Simulation summary

| formula | method | remark | thermochemical threshold at 0 K [eV] |
|---|---|---|---|
| the gas-phase dissociative electron attachment e⁻ + AlH2(NiPr2) → AlH(NiPr2)⁻ + H | r2SCAN-D4//ωB97X-D3(BJ) | not checked against measurements | 2.46 |
| the gas-phase dissociative ionization e⁻ + AlMe2 → AlMe⁺ + CH3 + 2 e⁻ | r2SCAN-D4//ωB97X-D3(BJ) | not checked against measurements | 9.56 |